Calculated properties

## parallel-aligned MoS2 bilayer undergoing in-plane interlayer translation from AbA BcB to AbA CaC registry, under a normal load of 0.5 GPa, stacking sequence read from the bottom, uppercase = anion
rev-vdW-DF2 results
remark: not checked against measurements; sensitive to the choice of valence shells
line energy of a shear domain wall in the Frenkel-Kontorova model: 1.050 eV/nm
formation energy of a tensile domain wall within the FK model: 1.696 eV/nm
FK-model width of a tensile domain boundary: 5.67 nm

## amorphous indium gallium zinc oxide with an atomic ratio of In:Ga:Zn = 1:1:4, Zn atom (with a share of the trapped electrons; neighbours O at 2.03, 2.03 and 2.04 Å; nearest metal Zn at 2.67 Å; 1.66 Å from the defect) at an O vacancy holding one H (charge -1; as H on metal; the missing O was bonded to 1 Ga and 2 Zn; nearest metals Zn at 1.6 Å, Zn at 1.7 Å, Zn at 2.1 Å, Zn at 2.2 Å and Zn at 3.3 Å)
LAK on r2SCAN geometries results
remark: such values missed their lab check; a learned potential made the glass; it may ionize in a larger cell; metals trap two of the electrons, and in HSE06 such forms are almost never as stable as charge +1; includes a lasting rearrangement of the glass
⁶⁷Zn quadrupolar coupling constant C_Q: 19.5 MHz
η_Q: 0.12

## Cu [Fm-3m], free-standing 0.25 nm thick (110) film, 2 atomic layers, 300 K, current along [001]
PBEsol on rescaled r2SCAN geometries results
remark: not checked against measurements
conductance per unit width in the ballistic limit: 4.44 G₀/nm
ballistic conductance per unit area: 1.37 ×10¹⁵ S/m²
ballistic conductance per area normalized to the bulk value: 1.22
conductivity ratio σ/σ_bulk assuming equal, constant relaxation times: 1.19

## gas-phase reaction La(iPr-amd)3 → La(iPr-amd)2 + iPr-amd, iPr-amd: N,N'-diisopropylacetamidinato
a collision-limit estimate on r2SCAN-D4//PBE0-D3(BJ) results
remark: not checked against measurements; the functionals disagree widely
maximum possible log10 k∞ at 200 °C, k∞ in s⁻¹: -26.9
maximum possible log10 k∞ at 300 °C, k∞ in s⁻¹: -18.3
maximum possible log10 k∞ at 400 °C, k∞ in s⁻¹: -12.3

## α-cristobalite SiO2(101) with 4.9 single silanols per nm², reaction O-Si(nPr)(OMe)2* + H → O-Si(nPr)(OMe)* + MeOH (ligand's removal by a hydrogen atom; following O-H* + Si(nPr)(OMe)3 → O-Si(nPr)(OMe)2* + MeOH; the grafted Si is bonded to one O of the surface), 1.63 nm² cell
transition-state theory on r2SCAN+rVV10 results
remark: not checked against measurements
log10 of the rate in s⁻¹ per unoccupied site for gas-phase reactant at 1 Torr crossing the barrier at 100 °C: -11.7
log10 of the rate in s⁻¹ per unoccupied site for gas-phase reactant at 1 Torr crossing the barrier at 200 °C: -8.1
log10 of the rate in s⁻¹ per unoccupied site for gas-phase reactant at 1 Torr crossing the barrier at 300 °C: -5.8
log10 of the rate in s⁻¹ per unoccupied site for gas-phase reactant at 1 Torr crossing the barrier at 400 °C: -4.2

## Ta2N [P-31m], Ag migration by the interstitial mechanism
DFT-r2SCAN results
Bader atomic charge of silver in the transition-state configuration: -0.77 e
m_Ag at the TS: 0.0 μ_B
defect relaxation volume in the saddle-point configuration: 19.2 Å3
d_min(Ag-Ta) at the TS: 2.31 Å
d_min(Ag-N) at the TS: 2.73 Å

## W_1 on clean TiN(100)
rev-vdW-DF2 results
remark: the same calculation in r2SCAN+rVV10 missed its lab check on barriers
activation energy for adatom hopping along the easiest direction: 0.543 eV

## amorphous Al2O3 with 7.2 OH/nm², MoO2Cl2 adsorbed on a full inhibitor layer of bis(dimethylamino)dimethylsilane (bound by SiMe2(NMe2)2 + H* → SiC4H12N* + C2H7N; 1.8 per nm²), less one molecule per cell,, supercell area of 1.11 nm²
transition-state theory on r2SCAN+rVV10 results
remark: not checked against measurements; one patch of a glass that a learned potential made; the slab has a lower form; with estimated vibrations
Arrhenius parameter E_a of molecular desorption at 400 °C: 1.42 eV
log10 of the desorption prefactor of the molecularly adsorbed species in s⁻¹ at 400 °C: 17.7
decadic logarithm of the molecular desorption rate constant in s⁻¹ at 250 °C: 4.0
decadic logarithm of the molecular desorption rate constant in s⁻¹ at 400 °C: 7.1
decadic logarithm of the molecular desorption rate constant in s⁻¹ at 550 °C: 9.0

## pair of neutral Si and V atoms in vacuum, lowest state found, referenced to the free atoms
scalar-relativistic PBE0 results
remark: not checked against measurements
interaction energy ΔE_int at 1 Å: 65.73 eV
interaction energy ΔE_int at 1.1 Å: 40.50 eV
interaction energy ΔE_int at 1.2 Å: 25.38 eV
interaction energy ΔE_int at 1.3 Å: 16.06 eV
interaction energy ΔE_int at 1.4 Å: 9.757 eV
interaction energy ΔE_int at 1.5 Å: 5.587 eV

## free-standing (001) slab of polar orthorhombic (Pca21) Hf0.5Zr0.5O2 with 6 cation layers, polar axis c, Hf and Zr in alternate planes, 1×2 cell, with 2 × (OH⁻ added on the positive face and H⁺ added on the negative face), doped with 1 Ge for Hf per 53 Å² cell, dopants in the outermost cation layer at the polarization's positive face
r2SCAN+rVV10 results
remark: not checked against measurements; sensitive to the arrangement of H
E_vac offset change vs. undoped film (P+ face minus P− face): -0.05 eV

## bare amorphous InGaZnO4, etch step *ZnCl + HCl(g) → *ZnCl-Cl + H (on 1 O) (HCl splitting its H-Cl bond; once the site has reacted with 1 HCl), at a site with one Zn that starts bonded to O at 1.96, O at 1.97, O at 2.05 and Cl at 2.30 Å, 1.16 nm² cell
r2SCAN+rVV10 results
remark: one patch of a glass that a learned potential made; the reference surface relaxed to a lower form; charges from the smooth valence density
q_Bader(reacting Zn) at the TS: 1.27 e
q_Bader(reacting O) at the TS: -1.25 e
q_Bader(reacting Cl) at the TS: -0.55 e
q_Bader(reacting H) at the TS: 0.47 e

## 4H-carborundum, (V(C) + O(C)) complex, 4H polytype, charge +1, spin 1/2, on the hexagonal site of C and the quasi-cubic site of C, about Cs symmetry, nucleus: Si with 3 C at 1.87 to 1.91 Å and 1 Si at 2.62 Å, with the most spin, mean of 2 alike
DFT-HSE06 results
remark: the isotropic part lacks core polarization
isotropic ²⁹Si hyperfine parameter A_iso: -221 MHz
axial component b of the ²⁹Si hyperfine tensor (A∥ = a + 2b): -30.1 MHz